First-principles data

Compound & Symmetry & Functional & Calculated least direct gap with spin-orbit coupling [eV] \\
\hline
Ac$_{2}$O$_{2}$S & P-3m1, no. 164 & r²SCAN & 3.50 \\
BiInSn$_{2}$Se$_{5}$ & Cmc2$_{1}$, no. 36 & r2SCAN+rVV10 & 0.93 \\
Hg$_{2}$B$_{12}$H$_{12}$ & P2$_{1}$/c, no. 14 & r²SCAN & 3.29 \\
Cs2W3O9(TeO3) & P63 & r²SCAN & 2.98 \\
RbYHgCl$_{6}$ & P-31c, no. 163 & r2SCAN+rVV10 & 3.32 \\
TlBa$_{2}$PaO$_{6}$ & C2/m, no. 12 & r²SCAN & 2.87 \\
C18H16AuCl2N2P & P-1 & r2SCAN+rVV10 & 2.86 \\
Li$_{3}$Pb$_{2}$Br$_{7}$ & Cmc2$_{1}$, no. 36 & r2SCAN+rVV10 & 2.74 \\
Na$_{2}$LaBiS$_{4}$ & P2/m, no. 10 & r2SCAN+rVV10 & 2.05 \\
NaCdSb & Pnma, no. 62 & r2SCAN+rVV10 & 0.22 \\
Rb2PtUO6 & Fm-3m & r²SCAN & 1.11 \\
Ag$_{4}$Hg$_{3}$Sn$_{2}$Se$_{9}$ & P1, no. 1 & r2SCAN+rVV10 & 0.49 \\
LaCdNpO$_{6}$ & P-31c, no. 163 & r²SCAN & 1.00 \\
BIT (Bi$_{4}$Ti$_{3}$O$_{12}$) & C2/m, no. 12 & r²SCAN & 2.63 \\
CsLi$_{6}$TaO$_{6}$ & R-3m, no. 166 & r²SCAN & 5.05 \\
Cs$_{2}$CeW$_{3}$O$_{12}$ & R-3m, no. 166 & r²SCAN & 2.01 \\
HgGa$_{2}$Br$_{6}$ & C2/c, no. 15 & r2SCAN+rVV10 & 1.07 \\
SrAgBiS3 & P21/m & r2SCAN+rVV10 & 0.89 \\
K$_{2}$CdPo$_{2}$ & Ibam, no. 72 & r2SCAN+rVV10 & 0.90 \\
Zr$_{2}$NiOsBi$_{2}$ & I-42d, no. 122 & r²SCAN & 0.74 \\
Rb$_{3}$Sb$_{2}$I$_{6}$Cl$_{3}$ & P-3m1, no. 164 & r2SCAN+rVV10 & 1.59 \\
C6H14I4N2O2Zn & P-1 & r2SCAN+rVV10 & 3.40 \\
Tl$_{4}$GeSiSe$_{6}$ & P1, no. 1 & r2SCAN+rVV10 & 1.45 \\
Ra2SrSe3 & P-3m1 & r2SCAN+rVV10 & 2.50 \\